Calculated properties

formula  symmetry  method  calculated band gap [eV]
monoclinic Ba2SrWS6  C2/m  revM06  2.57